{"compound": "orthorhombic Ba2Zn4AlGaGe2", "space_group": "Amm2, orthorhombic", "method": "r2SCAN+rVV10", "formation energy [eV/atom]": -0.41}
{"compound": "cubic Ba2ZrTiS6", "space_group": "Fm-3m, cubic", "method": "r2SCAN+rVV10", "formation energy [eV/atom]": -2.08}
{"compound": "monoclinic Lu2Si2Se7", "space_group": "C2/m, monoclinic", "method": "HSE06 hybrid DFT", "remark": "doubtful: it includes the strain energy of another functional's geometry", "formation energy [eV/atom]": -1.00}
{"compound": "hexagonal Al5C3N", "space_group": "P63mc, hexagonal", "method": "PET-MAD-S 1.6 (machine-learned potential)", "formation energy [eV/atom]": -0.50}